Calculated properties

- orthorhombic SrSi6N8(100)/TiO2(100) [P42/mnm]: r2SCAN+rVV10 with HSE06 band edges valence-band edge of the film above that of the substrate 1.24 eV, conduction-band edge of the film above that of the substrate 2.30 eV
- monoclinic Gd3BiO3(100)/hexagonal Si3N4(10-10): r2SCAN+rVV10 with HSE06 band edges (remark: 4f levels left out) valence-band edge of the film above that of the substrate 3.18 eV, conduction-band edge of the film above that of the substrate -1.99 eV